Computed values

niobium molybdenum arsenide NbMo3As4 (Pm) | PET-MAD-S 1.6 (machine-learned potential) (remark: without LO-TO splitting) | highest phonon wavenumber at q = 0 (without LO–TO splitting): 277 cm^-1
Ge4SSe3 (P4/mmm) | PET-OMAD-S (machine-learned potential) (remark: without LO-TO splitting) | highest phonon wavenumber at q = 0 (without LO–TO splitting): 187 cm^-1
CoNi2Pd (P3m1) | MACE-MPA-0 (machine-learned potential) (remark: without LO-TO splitting) | highest phonon wavenumber at q = 0 (without LO–TO splitting): 267 cm^-1
SnPbSrBaO6 (I-4) | GGA-PBE (remark: without LO-TO splitting) | highest phonon wavenumber at q = 0 (without LO–TO splitting): 629 cm^-1
Al3PAs2 (Imm2) | GFN1-xTB (tight binding) (remark: without LO-TO splitting) | highest phonon wavenumber at q = 0 (without LO–TO splitting): 404 cm^-1
alpha-elemental boron (R-3m), [1-100], [0001] shear strain component = +2.4% | GGA-PBEsol (remark: without LO-TO splitting) | highest phonon wavenumber at q = 0 (without LO–TO splitting): 1189 cm^-1
MgZnO2 (Pm), +1.5% shear strain between [001] and [010] | GGA-PBEsol (remark: without LO-TO splitting) | highest phonon wavenumber at q = 0 (without LO–TO splitting): 595 cm^-1
YTlO3 (R32), on the lattice of YInO3 | GGA-PBE (remark: without LO-TO splitting) | highest phonon wavenumber at q = 0 (without LO–TO splitting): 580 cm^-1
β-silver bismuth diselenide | DFT-LDA (remark: without LO-TO splitting) | highest phonon wavenumber at q = 0 (without LO–TO splitting): 160 cm^-1
AlInAsSb (Pmm2), -1.2% isotropic strain within the (001) plane | GGA-PBE (remark: without LO-TO splitting) | highest phonon wavenumber at q = 0 (without LO–TO splitting): 323 cm^-1
ordered Cs0.5Rb0.5Cl (P4/mmm), +1% isotropic strain within the (001) plane | GGA-PBE (remark: without LO-TO splitting) | highest phonon wavenumber at q = 0 (without LO–TO splitting): 140 cm^-1
marcasite-type iron diselenide, +1% isotropic strain within the (010) plane | GGA-PBE (remark: without LO-TO splitting) | highest phonon wavenumber at q = 0 (without LO–TO splitting): 298 cm^-1